At the r²SCAN+rVV10 level, orthorhombic AgBr4HgNa (Imma, #74) shows an E_hull of 31 meV/atom, a cohesive energy (E_coh) of 2.41 eV atom⁻¹, a ρ_calc of 5.34 g/cm³ and a heat of formation with spin-orbit effects included of -0.836 eV atom⁻¹.
At the hybrid DFT (HSE06) level, CoFeTi4S8 (P-1) shows a computed minimum direct band gap of 0.61 eV.